Simulation summary

| compound | symmetry | system | theory | remark | result |
|---|---|---|---|---|---|
| Co2Ni3Al2 | C2/m | (100) surface, 7.5 Å film | PBEsol | - | work function 4.32 eV |
| Ag2CuZn3 | Cmmm, #65 | (010) facet, 6.3 Å thick film | HSE12 | - | calculated band-gap energy 0.00 eV |
| YbAl2Ge2 | P-3m1, #164 | point defect v_Yb×, supercell of 30 atoms | HSE06 | doubtful | electronic density of states near the Fermi level (within about 0.4 eV) 0.224 states/eV per atom |
| CuGa4AlO8 | F-43m, #216 | point defect Al_Ga×, supercell of 28 atoms | PBEsol | - | electronic density of states near the Fermi level (within about 0.4 eV) 0.477 states/eV per atom |